Simulation summary

| Compound | Symmetry | System | Theory | Remark | Result |
|---|---|---|---|---|---|
| PdPtCu4Zn6 | I4/mmm | - | DFT (r2SCAN) | - | atomic volume 13.0 A^3/atom |
| TiSn3S4Te4 | C2 | +0.75% biaxial strain in the (100) plane | DFT (r2SCAN) | - | average DOS within approximately ±0.4 eV of the Fermi level 0.345 states/eV per atom; E_strain 0.296 meV/atom; half-trace of the in-plane stress tensor (compression negative) 0.259 GPa |
| Co5CuTi6 | Cmmm | on the lattice of Co5CuAl6 | DFT (PBEsol) | - | avg. NN distance r_NN 2.447 Å; ⟨d_NN⟩ (Ti site, 14-fold coordination) 2.628 Å |
| ZrTi3Si3Ge | Pm | - | DFT (LDA) | doubtful: it includes the strain energy of another functional's geometry | E_form -0.82 eV per atom |